Simulation summary

CoTaTe2 (P3m1); HSE06 with spin–orbit coupling; intrinsic carrier concentration at 600 K: 2.4e+17 cm^-3; intrinsic carrier concentration at 900 K: 4.6e+18 cm^-3
SbScSe3 (R3m); r2SCAN with spin–orbit coupling (remark: The undoped crystal's own electrons and holes change the coefficient by 10 μV/K or more up to 10¹⁸ per cm³ at 900 K, and the second set's often at heavier doping and lower temperature too. Those values hang on the gap, and on giving electrons and holes the same relaxation time. r2SCAN usually makes a gap too narrow. HSE06 gives these bands a gap of 0.98 eV); intrinsic carrier concentration at 600 K: 1.6e+16 cm^-3; intrinsic carrier concentration at 900 K: 4.9e+17 cm^-3